DFT results

When an O vacancy near the interface of SiO2 on the polar faces of 4H-SiC (0.7 Å into the amorphous SiO2 from interface 2, the C face, (000-1), of 4H-SiC against SiO2, at a site bonded to 1 C + 1 Si) is calculated with HSE06 hybrid DFT (remark: one site in one model; the defect moves or rebonds away from this site; this method missed its lab check), the U_eff = E(q+1) + E(q−1) − 2E(q) at q = -1 is -0.72 eV.
We ran ωB97M-V without VV10//ωB97X-D3(BJ) on gaseous SiF3(OEt) (name: ethoxytrifluorosilane) (remark: not checked against measurements) and found that its α_iso (static, electronic) is 7.60 Å^3.
When the etch step *Ti + *F → TiF(g) (the Ti is an adatom, and takes F from the terrace) on Ti(0001) with 0.8 F per nm² on its terrace (1.19 nm² cell) is calculated with rev-vdW-DF2//r2SCAN+rVV10 (remark: not checked against measurements; a higher saddle may lie on the way; its electronic state is in doubt; r2SCAN+rVV10's magnetism here may be an artefact), the Ea is 0.47 eV and the reverse barrier height referenced to the adsorbed products is 0.18 eV.
We ran r2SCAN-D4//ωB97X-D3(BJ) on the gas-phase dissociative ionization e⁻ + IO → O⁺ + I + 2 e⁻ (remark: not checked against measurements) and found that its 0 K thermochemical threshold energy is 16.18 eV.
We ran RPBE on rescaled r2SCAN geometries on an unsupported (110) film with a thickness of 0.64 nm, made of IrAl (space group Pm-3m, no. 221) (slab of 3 atomic layers, ordered H adlayer (7.9 atoms/nm²) on the top surface, 300 K, transport along [1-10]) (remark: not checked against measurements) and found that its Sharvin conductance per unit width with EF shifted by -0.2 eV is 5.15 G₀/nm, its Sharvin conductance per unit width with EF shifted by -0.1 eV is 4.75 G₀/nm, its Sharvin conductance per unit width with EF shifted by +0.1 eV is 3.56 G₀/nm and its Sharvin conductance per unit width with EF shifted by +0.2 eV is 3.39 G₀/nm.
We ran harmonic transition-state theory on RPBE//rev-vdW-DF2 on the reaction Rh(CH2CHCHCH2)(Cp)* + O* → Rh(cyclo[CCHCHCHCH])(CH2CHCHCH2)* + OH* on Rh(211) (remark: DFT didn't follow the whole path) and found that its log10 of the forward rate constant in s⁻¹ at 200 °C, per site at unit coverages is -4.3, its log10 of the forward rate constant in s⁻¹ at 300 °C, per site at unit coverages is -1.2, its log10 of the forward rate constant in s⁻¹ at 400 °C, per site at unit coverages is 0.9 and its log10 of the site-normalized backward rate constant in s⁻¹ at unit coverages, 300 °C is -11.1.
When an O atom (bonded to 5 Zn; 3.81 Å from the defect) at an O vacancy (charge +2; the missing O was bonded to 1 Ga and 2 Zn; nearest metals Zn at 2.0 Å, Ga at 2.0 Å, Zn at 2.5 Å, Zn at 3.2 Å and Ga at 3.2 Å) in amorphous Ga-Zn-O with Ga:Zn = 1:5 is calculated with r2SCAN meta-GGA (remark: not checked against measurements; a learned potential made the glass; without the cell's charged background, about 0.2 eV higher per unit of positive charge; with the core hole its sign may differ), the O 1s BE shift (initial state only) vs. mean O BE of the defect-free film is -0.43 eV and the initial-state ΔBE(O 1s) vs. the same atom without the defect is -0.07 eV.
When a vacancy of Ga in β-Ga2O3 (space group C2/m) (charge -1, spin 1, on the Ga site with 4 O at a mean 1.84 Å, about C2h symmetry, nucleus: Ga with 4 O at 1.82 to 1.88 Å, 3.24 Å from the atom with the most spin, mean of 4 alike) is calculated with DD-PBE0 on HSE06 geometries, the e²qQ/h for ⁶⁹Ga is 15.5 MHz and the spin density integrated over the atom's Voronoi cell is -0.001 electrons.
When gaseous GeEt3Cl⁻ (doublet, anion of: chlorotriethylgermane) is calculated with ωB97X-D3(BJ) (remark: the ion is at best metastable), the Hirshfeld charge of the germanium atom is 0.22 e, the least positive Hirshfeld charge on one ethyl ligand is -0.23 e, the most positive Hirshfeld charge on one ethyl ligand is -0.22 e, the Hirshfeld charge of the chlorine atom is -0.54 e, the Ge Hirshfeld spin population is 0.56 and the lowest Hirshfeld spin population on one ethyl ligand is 0.05.
We ran r2SCAN+rVV10//rev-vdW-DF2 on the reaction ring-C5* → CCCCC* on Mo(321) (ring-C5: a ring of bare carbon atoms) (remark: not checked against measurements) and found that its ΔrE for separately adsorbed species is -2.02 eV.
We ran ωB97M-V//ωB97X-D3(BJ) on gaseous MoCl(NCMe)2 (name: bis(acetonitrile)chloromolybdenum) and found that its Mo(4d) character of the hole left by vertical ionisation is 51 %, its Mo(5s) character of the hole left by vertical ionisation is 36 % and its hole-orbital RMS radius (vertical ionisation) is 1.7 Å.
We ran RPBE//r2SCAN+rVV10 on the reaction In(CH3)3* → In vacancy + In(CH3)3(g) at a top In atom (originally bonded to 3 O and 3 F) on fluorinated bixbyite In2O3(111), with 3.4 F per nm² (1.78 nm² cell) (remark: not checked against measurements; a state may be metastable) and found that its etch product desorption energy is 0.27 eV.
When a substitutional Se impurity (Se_{Ge}) in diamond-cubic germanium (space group Fd-3m, no. 227) (at the measured lattice, charge 0, atom: Ge with 3 Ge at 2.44 Å and 1 Se at 2.58 Å, 2.6 Å from the defect) is calculated with r2SCAN ΔSCF (remark: such values missed their lab check; one k-point can split like atoms by about 0.3 eV), the Ge 2p initial-state CLS vs. defect-free bulk is 0.46 eV.
When a surface Al atom (bonded to 3 O, and to 2 F of the adsorbate; 0.9 Å below the adsorbate-free surface's top heavy atom) beside reacted XeF2 (split into Xe (with no bond to the surface) and 2 × F (on Al)) on a-Al2O3 (7.2 OH/nm²) (adsorbed at an areal density of 0.90/nm²) is calculated with r2SCAN on r2SCAN+rVV10 geometries (remark: one small patch, and a learned potential made the glass; the surface is metastable, as it has a lower form; other products may be lower), the initial-state Bader charge of Al (no core hole) is 2.52 e and the final-state partial charge on Al from Bader analysis, including the charge of the core hole is 2.98 e.
When dissociation of adsorbed CH3O into adsorbed HCHO and an adsorbed H atom on Si-terminated PtSi(011) (axes b < a < c) is calculated with optB88-vdW//rev-vdW-DF2 (remark: the same calculation in rev-vdW-DF2 missed its lab check), the reaction barrier measured from the adsorbed reactant is 1.41 eV.
We ran r2SCAN+rVV10 on CH on S's site in free-standing monolayer 1T-SnS2 (remark: a further charge may be stable) and found that its stable charge state at midgap Fermi level is -1 e.
When a Ga atom (bonded to 4 O at 1.82 to 1.91 Å) in amorphous InGaZnO4 (defect-free, quenched sample 7) is calculated with HSE06 on r2SCAN geometries (remark: such values missed their lab check; a learned potential made the glass; the sign means little, as η is near 1), the NQCC C_Q for Ga-71 is -16.5 MHz.
We ran r2SCAN meta-GGA on a regular O atom near the interface of amorphous HfO2 on amorphous InGaZnO4 (4.0 Å into the amorphous InGaZnO4 from interface 1, total charge +1, reaction: O-H → H on another O, sought towards the channel's middle) (remark: one path at one site in one model; may include a change elsewhere in the stack; not checked against measurements) and found that its ETS − EFS is 0.70 eV.
When vacancy-assisted Cu migration in hafnium(IV) carbide (HfC) (space group Fm-3m, no. 225) (occupying the Hf lattice site, associated with a missing Hf atom) is calculated with r2SCAN meta-GGA (remark: not checked against measurements), the solute–vacancy binding enthalpy at 0 K (positive when the pair is bound) is 2.71 eV.
We ran r2SCAN+rVV10 on polar orthorhombic ZrO2 (space group 29) with cation-site Ba at 3.12% and compensating O vacancies on 1.56% of the O sublattice (-2% biaxially strained (001) film, disorder represented by a single Zr31BaO63 SQS, concerted polarization flip, polar and spacer layers exchanging roles) (remark: not checked against measurements) and found that its activation barrier for ferroelectric switching is 66.5 meV per formula unit, its energy of the polarization-reversed state with respect to the starting state, for a fixed dopant arrangement is 38.9 meV per formula unit and its ½ΔP on switching, c-axis component is 55.5 μC/cm².
We ran r2SCAN ΔSCF on r2SCAN+rVV10 geometries on a surface Ti atom (bonded to 5 N, and to Si of the adsorbate; level with the adsorbate-free surface's top heavy atom) beside the adsorbed product of the step SiMe2(NMe2)2 → SiMe2(NMe2)* + NMe2* on TiN(100) (clean surface) (adsorbed at an areal density of 0.86/nm²) (remark: its lab check passed, but had no case like this; the product may have lower forms) and found that its Ti 2p3/2 binding energy shift relative to the substrate peak is 0.06 eV, its initial-state part of BE(Ti 2p3/2) − BE(substrate Ti 2p3/2) is -0.01 eV and its final-state relaxation term in BE(Ti 2p3/2) − BE(substrate Ti 2p3/2) is 0.07 eV.
We ran HSE06 ΔSCF on r2SCAN+rVV10 geometries on a Cl atom (bonded to Ti) of intact adsorbed TiCl4 on clean monoclinic HfO2(-111) slab (adsorbed at an areal density of 0.76/nm²) (remark: its lab check passed, but had no case like this) and found that its Cl 2p3/2 binding energy (referenced to the vacuum level of the adsorbate-free surface, calibrated to one measured line) is 204.41 eV.
We ran DD-PBE0 on HSE06 geometries on a substitutional Mg impurity (Mg_{Si}) in diamond cubic elemental silicon (space group Fd-3m, no. 227) (charge -1, spin 1/2, about C3v symmetry, nucleus: Si with 3 Si at 2.32 to 2.34 Å and 1 Mg at 2.51 Å, 4.17 Å from the atom with the most spin, mean of 3 alike) and found that its spin density integrated over the atom's Voronoi cell is 0.031 electrons.
We ran CCSD(T)//ωB97X-D3(BJ) on the gas-phase dissociative electron attachment e⁻ + AlH2(NHMe) → AlH(NHMe)⁻ + H (remark: not checked against measurements) and found that its 0 K thermochemical threshold energy is 2.61 eV.